Calculated properties

Calculations on an N atom (in C2H7NSi; bonded to 2 C and Si) of the adsorbed product of the step N-H* + N-SiH(NMe2)2* → (N)2SiH(NMe2)* + HNMe2 (earlier: SiH(NMe2)3 binds at N-H and loses NMe2 as HNMe2) on β-Si$_{3}$N$_{4}$(0001) slab terminated by 6.0 NH$_{2}$ and 6.0 NH per square nanometer of surface (θ = 0.67 nm⁻²) with r²SCAN+rVV10 (remark: the product may have lower forms) yield a r(N-C) of 1.45 Å, a r(N-Si) of 1.73 Å and a perpendicular height above the outermost heavy atom of the adsorbate-free substrate of 1.6 Å.